Simulation summary

Task: estimate the r²SCAN+rVV10 result for a free-standing (111) film of 5 cation layers cut from polar orthorhombic (Pca21) ZrO2 (polar axis c, with 2 × (O replaced by 2 F) on each face per 46 Å² cell) (remark: not checked against measurements; it may have no barrier to the lower form; only metastable).
Answer: interlayer spacing between cation layers 1 and 2 (numbered from the positively polarized surface) 3.030 Å, interlayer spacing between cation layers 2 and 3 (numbered from the positively polarized surface) 3.003 Å, interlayer spacing between cation layers 3 and 4 (numbered from the positively polarized surface) 2.996 Å and interlayer spacing between cation layers 4 and 5 (numbered from the positively polarized surface) 3.006 Å

Task: estimate the r²SCAN+rVV10 result for a free-standing HfO2 slab (parent phase: polar orthorhombic Pca21, orientation: (110), cation layers: 8) (polar axis [001], H2O-covered surfaces (3 H2O/36 Å² each)) (remark: not checked against measurements).
Answer: vertical distance from cation layer 1 to cation layer 2, counted from the surface and averaged over the upper and lower faces 1.606 Å, vertical distance from cation layer 2 to cation layer 3, counted from the surface and averaged over the upper and lower faces 2.020 Å, vertical distance from cation layer 3 to cation layer 4, counted from the surface and averaged over the upper and lower faces 1.595 Å and vertical distance from cation layer 4 to cation layer 5, counted from the surface and averaged over the upper and lower faces 2.031 Å